4H-silicon carbide, germanium-for-silicon substitution complexed with a boron-for-carbon substitution; hybrid DFT (HSE06) (remark: shallow levels aren't counted); highest thermodynamically stable charge state: 1 e; lowest stable q: -1 e
tetragonal Ca₆MgAl (101) (I4/mmm), Ca termination above Al; DFT (r2SCAN); workfunction: 2.83 eV
α-alumina (R3̄c), chlorine-for-oxygen substitution complexed with a calcium-for-aluminum substitution; PBE0 (remark: Ca_Al–Cl_O(-2) has rearranged away from the named sites; the host may rearrange around Ca_Al–Cl_O(-2); at or just beyond a band edge in HSE06); charge-state transition level (0/2-) referenced to the VBM: 8.55 eV; charge-state transition level (0/2-) under the CBM: 0.31 eV
orthorhombic vanadium pentoxide (Pnma), chromium-for-vanadium substitution, on the 4c site with fractional coordinates (0.37, 0.25, 0.02); r2SCAN+rVV10 with HSE06 band edges (remark: further charges may be stable); zero-phonon line (ZPL) for electron capture at q = +1: 1.96 eV; lattice relaxation energy for electron capture by the +1 charge state: 0.71 eV; avg. phonon energy (e⁻ capture at q = +1): 77 meV; lower limit of the Huang-Rhys parameter for electron capture at q = +1: 9.2; classical ΔEb for nonradiative electron capture at charge +1: 0.55 eV; free-to-bound emission peak (radiative electron capture, initial q = +1): 1.25 eV